A Mg_B center in h-boron nitride (P6₃/mmc) (at the measured lattice, charge 0, spin 1/2, about C1 symmetry, nucleus: N with 2 B at 1.39 to 1.41 Å and 1 Mg at 1.93 Å, 2.72 Å from the atom with the most spin) was studied in r2SCAN on HSE06 geometries (remark: in a test radical the isotropic part was over 25% off the all-electron value), where its isotropic ¹⁴N hyperfine coupling a equals 27.9 MHz and its axial ¹⁴N hyperfine coupling b (A∥ = a + 2b) equals 10.6 MHz.